Calculated properties

wurtzite Al0.67Sc0.33N:C,O (4.17% C and 4.17% O on an anion-site basis), zero external stress, random alloy modelled by one Al32Sc16C2N44O2 SQS, no domain walls | PBEsol (remark: not checked against measurements) | piezoelectric tensor component e33: 2.80 C/m2 | piezoelectric tensor component e31: -0.78 C/m2 | piezoelectric tensor component e15: -0.25 C/m2 | e31,f: -2.72 C/m2